DFT results

O vacancy in amorphous In–Ga–Mg–O with a cation ratio In:Ga:Mg of 1:1:1, mean value over the sites | HISS + transition-state theory with r2SCAN prefactors (remark: a learned potential made the glass; not checked against measurements) | log10(rate/s⁻¹) at T = 100 °C, vacancy migration by the lowest-barrier single hop, charge +2: 3.8 | log10(rate/s⁻¹) at T = 250 °C, vacancy migration by the lowest-barrier single hop, charge +2: 6.5 | log10(rate/s⁻¹) at T = 400 °C, vacancy migration by the lowest-barrier single hop, charge +2: 7.9